DFT results

r2SCAN ΔSCF run on zinc-blende ZnSe (space group F-43m), Cl on Se's site next to interstitial H, charge 0, atom: Se with 4 Zn at 2.44 to 2.47 Å, 4.0 Å from the defect (remark: such values missed their lab check, which had only other elements) finished: change in selenium 3d binding energy from its perfect-crystal value = 0.11 eV, initial-state Se 3d binding-energy shift with respect to the pristine crystal = 0.10 eV, final-state contribution to the Se 3d core-level shift relative to the perfect crystal = 0.01 eV